First-principles data

At the r²SCAN level, orthorhombic AlPdSm (Pnma, #62) shows an electrons per atom (filled shells, Sm 5d) of 2.2, a band centre from the Fermi level (filled shells, Sm 5d) of -2.48 eV, an electrons per atom (filled shells, Pd 4d) of 9.2, a band centre from the Fermi level (filled shells, Pd 4d) of -3.86 eV, an electrons per atom (filled shells, Al 3p) of 2.2 and a band centre from the Fermi level (filled shells, Al 3p) of -2.64 eV.

At the r²SCAN level, MgCoRh2N (P4/mmm) shows a nearest neighbours (Co–N) of 1.86 Å, a nearest neighbours (Rh–N) of 2.04 Å and a nearest neighbours (Mg–Rh) of 2.76 Å.